Calculated properties

Crystal & Space group & Functional & Remark & Energy of formation [eV per atom] \\
\hline
ordered Cd$_{0.8}$Mg$_{0.2}$S & R3m, no. 160 & WC & doubtful: it includes the strain energy of another functional's geometry & -0.8 \\